Simulation summary

SrLaNi2O6 (100) surface (Fm-3m, #225) by r2SCAN meta-GGA => specific surface energy 1.33 J m-2
GeAs2Te4 (001) surface (C2/m, #12) by r²SCAN+rVV10 => specific surface energy 0.23 J m-2
Cs2Hg3SiTe6 (100) surface (C2/c, #15) by r2SCAN meta-GGA (remark: perhaps lowered by a distortion) => specific surface energy 0.20 J m-2
GdBiCr2O6 (Pmc21), (001) surface by r2SCAN meta-GGA => specific surface energy 1.45 J m-2
AgCdTiNbO6 (10-11) surface (R3, #146) by r2SCAN meta-GGA => specific surface energy 1.05 J m-2
Al2Zr3O6(BO3)2 (0001) surface (R-3, #148) by r2SCAN meta-GGA (remark: may be polar) => specific surface energy 2.52 J m-2
diselenium pentoxide (10-1) surface (P21/c, #14) by r²SCAN+rVV10 => specific surface energy 0.19 J m-2
LaAsO (101) surface (P21/m, #11) by r2SCAN meta-GGA => specific surface energy 0.75 J m-2